Q: What does HSE06+D3(BJ) give for Tl2Ga2SSe3 [R3m]?
A: The calculated bandgap is 0.7 eV.

Task: estimate the SevenNet-l3i5 (machine-learned potential) result for Ca2LaBiO6 [R-3] (remark: without LO-TO splitting).
Answer: highest phonon wavenumber at q = 0 (without LO–TO splitting) 579 1/cm

Q: What does HSE06 give for Ti2PbO2 [I4/mmm] (remark: doubtful: the cell isn't fully relaxed)?
A: The electronic density of states near the Fermi level (within about 0.4 eV) is 0.162 states/eV per atom, the degree of spin polarisation around E_F is 31.50 % and the maximum site-projected spin moment is 0.734 μ_B.

Q: What does PET-OMAD-S (machine-learned potential) give for Tl3InP2Bi2 [C2]?
A: The lowest zone-centre optic mode frequency (negative when imaginary) is 12.49 1/cm.

Q: What does rigid-ion Morse (force field) give for MgZnO2 [P-6m2] (+0.8% axial strain in the [1-100] direction)?
A: The energy difference ΔE with respect to the unstrained lattice is 0.130 meV/atom and the uniaxial stress (tension positive) is 0.486 GPa.

Task: estimate the PBEsol result for Sc2HfAlN [P4/mmm].
Answer: average volume per atom 17 Å3/atom

Q: What does HSE06 give for PdCuZn [I4mm] (remark: doubtful: it relaxed to a cell whose proportions differ from the given one's by over 8%)?
A: The C44 is 71.76 GPa.

Task: estimate the evGW0@r2SCAN result for ScCuSe2 [P-42_1m].
Answer: calculated E_g^dir 1.751 eV

Task: estimate the HSE06 result for Ba3SrPt2I2 [Pm].
Answer: enthalpy of formation -1.3 eV/atom

Task: estimate the PET-OMat-S (machine-learned potential) result for HfMnPtRh [F-43m].
Answer: average volume per atom 16 Å3/atom

Task: estimate the PBEsol result for Rb2LiIrCl6 [I4/m].
Answer: C33 31.03 GPa, C44 11.42 GPa, Poisson's ratio (Hill) 0.346, longitudinal wave speed c_L in a polycrystal 3.109 km/s, polycrystalline transverse sound velocity 1.509 km/s and Debye temperature Θ_D from the average sound velocity 176.0 K

Q: What does HSE06 give for AgIn2 [R-3m]?
A: The calculated bandgap is 0.0 eV.
As measured, AgIn2 (C16, I4/mcm) has a band gap of 0 eV (a metal, no gap).